DFT results

With r2SCAN meta-GGA, we obtain for an O atom (bonded to 1 In, 1 Ga and 2 Zn; to 1 In, 1 Ga and 1 Zn without the defect; 3.35 Å from the defect) at interstitial H (charge -1; as a hydroxyl; nearest metals Zn at 2.4 Å, In at 2.6 Å, In at 2.6 Å, Zn at 2.8 Å and In at 3.2 Å) in amorphous InGaZnO4 (remark: not checked against measurements; a learned potential made the glass; it may ionize in a larger cell; metals trap two of the electrons, and in HSE06 such forms are almost never as stable as charge +1; includes a lasting rearrangement of the glass; without the cell's charged background, about 0.2 eV higher per unit of positive charge; with the core hole its sign may differ) an initial-state O 1s core-level binding energy shift relative to the O average in the defect-free film of -0.05 eV and a change in the atom's initial-state O 1s binding energy on introducing the defect of 0.14 eV.